Simulation summary

Pd at the coincidence interface of Cu(111) with Ti(0001), one solute atom per 0.66 nm², matched at 4:3 surface cells, rotated by 30°, Ti strained by -0.6% and -0.6%
functional: r²SCAN
remark: not checked against measurements; an idealized interface, with no sites tried inside the Ti
solute binding energy at the most stable site relative to a substitutional site in bulk Cu, negative if bound: -0.37 eV

Re at the fcc Cu Σ5 (310)[001] symmetric tilt GB, Cu-site substitution at the site of greatest compression, GB area per solute 0.81 nm²
functional: r²SCAN
remark: this method missed its lab check
segregation energy relative to a substitutional site in bulk Cu (negative = favorable segregation): 0.39 eV

Nb at the Cu/TaN coincidence phase boundary, (111) plane of Cu against the N-terminated (0001) plane of WC-type TaN, solute substitution for Cu at a distance of 0.3 Å from the interface plane, one solute per 0.66 nm², 4:3 surface-cell coincidence, 30° rotation, strain on TaN -0.6% and -0.6%
functional: r²SCAN
remark: not checked against measurements; an idealized interface, with no sites tried inside the TaN; may depend strongly on the coverage; the two sides sheared, so it depends on the coverage
segregation energy relative to a substitutional site in bulk Cu (negative = favorable segregation): -2.95 eV

Cu(111)/Si-terminated 3C-SiC(111) coincidence interface containing Cr, solute substitution for Cu at a distance of 0.8 Å from the interface plane, one solute per 0.72 nm², 13:9 surface-cell coincidence, 13.9° rotation, strain on SiC -1.4% and -1.4%
functional: r²SCAN
remark: not checked against measurements; an idealized interface, with no sites tried inside the SiC
segregation energy relative to a substitutional site in bulk Cu (negative = favorable segregation): -0.22 eV

In at the coincidence boundary between Cu (111) and hexagonal wurtzite AlN (0001̄) terminated by N, solute substitution for Cu at a distance of 0.8 Å from the interface plane, one solute per 0.72 nm², 13:9 surface-cell coincidence, 13.9° rotation, strain on AlN -2.2% and -2.2%
functional: r²SCAN
remark: not checked against measurements; an idealized interface, with no sites tried inside the AlN; the cell's two interfaces act on each other across the thin layer
segregation energy relative to a substitutional site in bulk Cu (negative = favorable segregation): -0.77 eV

Au at the coincidence interface of Cu(111) with O-terminated α-quartz SiO2(0001), one solute atom per 0.66 nm², matched at 4:1 surface cells, rotated by 0°, SiO2 strained by 2.8% and 2.8%
functional: GGA-PBEsol
remark: not checked against measurements; an idealized interface, with no sites tried inside the SiO2
solute binding energy at the most stable site relative to a substitutional site in bulk Cu, negative if bound: -0.16 eV

Mo at the Cu(111)/TiN(111) coincidence interface with Ti-terminated TiN, substitutional at the most loosely packed Cu site, 0.66 nm² per solute, 4:3 supercell matching, rotation 30°, in-plane strain in TiN of -2.4% and -2.4%
functional: r²SCAN
remark: not checked against measurements; an idealized interface, with no sites tried inside the TiN
segregation energy relative to a substitutional site in bulk Cu (negative = favorable segregation): -1.00 eV

La segregated to the coincidence interface between Cu(111) and Ru(0001), 0.72 nm² of interface per solute atom, supercell with 13:12 surface cells, rotation angle 16.1°, in-plane strains in Ru of -2.7% and -2.7%
functional: GGA-PBEsol
remark: not checked against measurements; an idealized interface, with no sites tried inside the Ru
solute binding energy at the most stable site relative to a substitutional site in bulk Cu, negative if bound: -1.14 eV

Sb at the Cu(111)/Ta₂N(0001) coincidence interface (trigonal Ta₂N, Ta-terminated), substitutional at the most loosely packed Cu site, 0.72 nm² per solute, 13:9 supercell matching, rotation 13.9°, in-plane strain in Ta₂N of -1.2% and -1.2%
functional: r²SCAN
remark: not checked against measurements; an idealized interface, with no sites tried inside the Ta2N
segregation energy relative to a substitutional site in bulk Cu (negative = favorable segregation): -0.08 eV

interfacial Hf in the Cu(111)/Al₂O₃(0001) coincidence interface (alpha polymorph of Al₂O₃, Al-terminated), 0.72 nm² of interface per solute atom, surface cell ratio 13:4, relative rotation 13.9°, residual Al₂O₃ strain -4.2% / -4.2%
functional: GGA-PBEsol
remark: not checked against measurements; an idealized interface, with no sites tried inside the Al2O3; the cell's two interfaces act on each other across the thin layer
solute binding energy at the most stable site relative to a substitutional site in bulk Cu, negative if bound: -2.16 eV